DFT results

| crystal | symmetry | theory | result | experimental value |
|---|---|---|---|---|
| LuSbO4 | C2/c | BEEF-vdW | E_form -2.4 eV/atom | - |
| chalcopyrite AlAgSe2 | - | HSE06 | calculated bandgap 2.3 eV | band gap = 2.55 eV (chalcopyrite) |